r2SCAN+U gives rhombohedral VLiF<sub>3</sub> [#161] a hole effective mass m<sub>h</sub>* in the (001) plane of 14 m_e and an effective hole mass along the crystallographic c axis of 11 m_e. r2SCAN+U gives Mg2FeO2(BO3) [Pbam] an effective hole mass along the crystallographic c axis of 0.70 m_e and a hole effective mass along the a axis of 22 m_e.